r2SCAN+rVV10 run on SrSb₂Te₄ (Pnma) finished: net spin moment = 0.00 Bohr magnetons per atom
r2SCAN+rVV10 run on SnTaO₄ (C2/c) finished: net spin moment = 0.00 Bohr magnetons per atom
r²SCAN run on Ag₂AlBO₄ (Pca2₁) finished: net spin moment = 0.00 Bohr magnetons per atom
r2SCAN+rVV10 run on SnGe₂Sb (C2/m) finished: net spin moment = 0.00 Bohr magnetons per atom
r2SCAN+U run on CuFeRh₄O₈ (F4̄3m) finished: net spin moment = 0.36 Bohr magnetons per atom
r²SCAN run on Co₆Ni₂B (P4/mmm) finished: net spin moment = 1.25 Bohr magnetons per atom
r²SCAN run on AlTiTaN4 (I4/mmm) finished: net spin moment = 0.00 Bohr magnetons per atom
r²SCAN run on TiVCrSb3 (P-6c2) finished: net spin moment = 0.00 Bohr magnetons per atom
r²SCAN run on MoSi₂O₇ (C2) finished: net spin moment = 0.00 Bohr magnetons per atom
r²SCAN run on TiGeF6 (P213) finished: net spin moment = 0.00 Bohr magnetons per atom
r²SCAN run on NbFe₂Rh₃ (Cmmm) (remark: the magnetic order is undecided) finished: net spin moment = 0.90 Bohr magnetons per atom
r²SCAN run on YCrMoN₄ (Cm) (remark: the magnetic order is undecided) finished: net spin moment = 0.42 Bohr magnetons per atom
r2SCAN+rVV10 run on MgHg2CoTe4 (I-42m) finished: net spin moment = 0.00 Bohr magnetons per atom
r²SCAN run on Mg₃Ni₂Fe₇O₁₅F (R3m) (remark: the magnetic order is undecided) finished: net spin moment = 0.54 Bohr magnetons per atom
r2SCAN+rVV10 run on AlBSF4 (Fmmm) finished: net spin moment = 0.00 Bohr magnetons per atom
HSE06 run on rodolicoite (FePO₄) finished: net spin moment = 0.00 Bohr magnetons per atom
r²SCAN run on YIn₃O₆ (Pmc2₁) finished: net spin moment = 0.00 Bohr magnetons per atom
r2SCAN+rVV10 run on Fe2NbSb (P-4m2) (remark: the magnetic order is undecided) finished: net spin moment = 0.66 Bohr magnetons per atom
r2SCAN+U run on TiRuOsO₆ (P4₂nm) finished: net spin moment = 0.00 Bohr magnetons per atom
r²SCAN run on ZrTiVMn₃ (R3m) finished: net spin moment = 0.63 Bohr magnetons per atom
r2SCAN+rVV10 run on ordered AgAlTe₁.₅S₀.₅ (C2) finished: net spin moment = 0.00 Bohr magnetons per atom
r2SCAN+U run on Co2InAlO6 (P212121) finished: net spin moment = 0.00 Bohr magnetons per atom
r²SCAN run on Pd5Te7 (C2/m) finished: net spin moment = 0.00 Bohr magnetons per atom
r²SCAN run on Sc4MgSi2 (P31m) (remark: the magnetic order is undecided) finished: net spin moment = 0.18 Bohr magnetons per atom